Computed values

ordered GeAs₀.₅P₁.₅ (Pnma, #62), temperature: 300, bands: hse06, carriers: holes, doping: 19; r2SCAN's bands fitted to HSE06's (with spin-orbit coupling); E_CBM − E_VBM of the bands used (HSE06+SOC) 1.66 eV
delafossite CuAlO₂ (R3̄m, #166), temperature: 300, bands: hse06, carriers: holes, doping: 19; r2SCAN's bands fitted to HSE06's (with spin-orbit coupling); E_CBM − E_VBM of the bands used (HSE06+SOC) 3.47 eV
Cs3Bi2Br9 (P-3m1), temperature: 300, bands: hse06, carriers: holes, doping: 19; r2SCAN's bands fitted to HSE06's (with spin-orbit coupling); E_CBM − E_VBM of the bands used (HSE06+SOC) 2.23 eV
SnSe2 (P42/nmc), temperature: 300, bands: hse06, carriers: electrons, doping: 19; r2SCAN's bands fitted to HSE06's (with spin-orbit coupling); E_CBM − E_VBM of the bands used (HSE06+SOC) 1.04 eV
Li₃CuS₂ (P4̄m2, #115), temperature: 300, bands: hse06, carriers: holes, doping: 19; r2SCAN's bands fitted to HSE06's (with spin-orbit coupling); E_CBM − E_VBM of the bands used (HSE06+SOC) 3.36 eV
bulk Janus 2H-MoSeS, temperature: 300, bands: hse06, carriers: holes, doping: 19; r2SCAN's bands fitted to HSE06's (with spin-orbit coupling); E_CBM − E_VBM of the bands used (HSE06+SOC) 1.29 eV
YHTe (P6̄m2, #187), temperature: 300, bands: hse06, carriers: holes, doping: 19; r2SCAN's bands fitted to HSE06's (with spin-orbit coupling); E_CBM − E_VBM of the bands used (HSE06+SOC) 2.11 eV
LuAgCd₂Se₄ (P3m1, #156), temperature: 300, bands: hse06, carriers: electrons, doping: 19; r2SCAN's bands fitted to HSE06's (with spin-orbit coupling); E_CBM − E_VBM of the bands used (HSE06+SOC) 1.62 eV
Cs2TlBiBr6 (P21/c), temperature: 300, bands: hse06, carriers: holes, doping: 19; r2SCAN's bands fitted to HSE06's (with spin-orbit coupling); E_CBM − E_VBM of the bands used (HSE06+SOC) 1.45 eV
BiScBr₆ (R3, #146), temperature: 300, bands: hse06, carriers: holes, doping: 19; r2SCAN's bands fitted to HSE06's (with spin-orbit coupling); E_CBM − E_VBM of the bands used (HSE06+SOC) 3.18 eV
CuBSeS (I212121), temperature: 300, bands: hse06, carriers: holes, doping: 19; r2SCAN's bands fitted to HSE06's (with spin-orbit coupling); E_CBM − E_VBM of the bands used (HSE06+SOC) 2.55 eV
GeSb2I2 (R-3m), temperature: 300, bands: hse06, carriers: holes, doping: 19; r2SCAN's bands fitted to HSE06's (with spin-orbit coupling); E_CBM − E_VBM of the bands used (HSE06+SOC) 1.04 eV
ScInSe₂ (R3̄m, #166), temperature: 600, bands: hse06, carriers: electrons, doping: 19; r2SCAN's bands fitted to HSE06's (with spin-orbit coupling); E_CBM − E_VBM of the bands used (HSE06+SOC) 0.44 eV
LiSrBi (P6₃/mmc, #194), temperature: 600, bands: hse06, carriers: electrons, doping: 19; r2SCAN's bands fitted to HSE06's (with spin-orbit coupling); E_CBM − E_VBM of the bands used (HSE06+SOC) 0.58 eV
wurtz-kesterite Ag₂ZnSiS₄, temperature: 300, bands: hse06, carriers: holes, doping: 19; r2SCAN's bands fitted to HSE06's (with spin-orbit coupling); E_CBM − E_VBM of the bands used (HSE06+SOC) 2.92 eV
ZnIn₂Se₄ (I4̄, #82), temperature: 300, bands: hse06, carriers: holes, doping: 19; r2SCAN's bands fitted to HSE06's (with spin-orbit coupling); E_CBM − E_VBM of the bands used (HSE06+SOC) 1.82 eV
Cu2Mg2Se3 (R-3m), temperature: 300, bands: hse06, carriers: holes, doping: 19; r2SCAN's bands fitted to HSE06's (with spin-orbit coupling); E_CBM − E_VBM of the bands used (HSE06+SOC) 2.03 eV
GaSi₆SCl (P3m1, #156), temperature: 300, bands: hse06, carriers: electrons, doping: 19; r2SCAN's bands fitted to HSE06's (with spin-orbit coupling); E_CBM − E_VBM of the bands used (HSE06+SOC) 1.59 eV
Au₃NbTe₄ (P4̄3m, #215), temperature: 300, bands: hse06, carriers: electrons, doping: 19; r2SCAN's bands fitted to HSE06's (with spin-orbit coupling); E_CBM − E_VBM of the bands used (HSE06+SOC) 1.50 eV
ordered GeTe₀.₅Se₀.₅ (R3m, #160), temperature: 600, bands: hse06, carriers: holes, doping: 19; r2SCAN's bands fitted to HSE06's (with spin-orbit coupling); E_CBM − E_VBM of the bands used (HSE06+SOC) 0.34 eV
LiSrP (P6₃/mmc, #194), temperature: 600, bands: hse06, carriers: electrons, doping: 19; r2SCAN's bands fitted to HSE06's (with spin-orbit coupling); E_CBM − E_VBM of the bands used (HSE06+SOC) 2.05 eV